Computed values

| Crystal | Symmetry | Case | Functional | Result |
|---|---|---|---|---|
| LiRaSF | P4/nmm | gap: HSE06 | the Bethe-Salpeter equation (on r2SCAN's bands, from HSE06's gap) | energy of the lowest optically active exciton (with Eg from HSE06) 4.28 eV |
| KMn4AsSe3 | Pm | - | r2SCAN | cell volume per atom 27.7 Å³/atom |